Simulation summary

1. Ru4Te5Se3 (R3): PBE0 (remark: doubtful: it includes the strain energy of another functional's geometry) mixing enthalpy with respect to Pa3̄ RuTe₂ and Pa3̄ RuSe₂ 26.32 meV/atom